Simulation summary

r2SCAN+rVV10 predicts that a threefold-coordinated C atom (Si_3≡C•) near the interface of SiO2 on polar 4H-SiC faces (0.8 Å into the 4H-SiC from interface 2, the C face, (000-1), of 4H-SiC against SiO2, total charge 0, reaction: C-H + HCl → C-Cl + H2) (remark: one path at one site in one model; an end point may not be fully relaxed; the reactants have a lower arrangement; not checked against measurements) has a forward barrier of 5.82 eV. HSE06 predicts that an O vacancy near the interface of GeO2 on Ge(001) (model 2) (1.5 Å into the Ge from interface 1, total charge 0, reaction: Ge-Ge + H2 → Ge-H + H-Ge) (remark: one path at one site in one model; not checked against measurements) has a forward barrier of 2.55 eV. r2SCAN+rVV10 gives a germanium dangling bond with two Si back-bonds and one Ge back-bond near the SiO2/Si0.5Ge0.5(001) interface, Si0.5Ge0.5 relaxed (0.5 Å into the Si0.5Ge0.5 from interface 2, total charge 0, reaction: Ge-H + HF → Ge-F + H2) (remark: one path at one site in one model; not checked against measurements) a forward barrier of 1.45 eV. HISS predicts that an O dangling bond with one Si backbond close to the interface of SiO2 on Si(110) (5.7 Å into the amorphous SiO2 from interface 1, total charge 0, reaction: O-H + H′2 → O-H′ + HH′) (remark: one path at one site in one model; the same calculation in HSE06 missed its lab check) has a forward barrier of 3.00 eV, a reverse barrier of 3.00 eV and a reaction energy (final less initial state) of 0.00 eV. r2SCAN gives a Si dangling bond back-bonded to three O atoms near the interface of SiO2 on Si0.75Ge0.25(110) strained to Si (4.3 Å into the amorphous SiO2 from interface 2, total charge 0, reaction: Si-H → bare Si + H on a nearby anion) (remark: one path at one site in one model; the same calculation in HSE06 missed its lab check) a forward barrier of 3.75 eV. HSE06 predicts that near-interface trivalent silicon (two Si back bonds, one O back bond), HfSiO4 on Si(001) (0.6 Å into the Si from interface 2, the lower (001) face of Si against HfSiO4, total charge 0, reaction: Si-H + HF → Si-F + H2) (remark: one path at one site in one model; an end point may not be fully relaxed; more than one step, with one saddle converged; the path dips below its start; HSE06 and r2SCAN have different tops; not checked against measurements) has a forward barrier of 0.93 eV. HISS gives the Ge_2Si≡Ge• defect near the interface of SiO2 on unstrained Si0.25Ge0.75(001) (0.5 Å into the Si0.25Ge0.75 from interface 2, total charge 0, reaction: Ge-H → H in one of that atom's back bonds) (remark: one path at one site in one model; the same calculation in HSE06 missed its lab check) a forward barrier of 1.63 eV.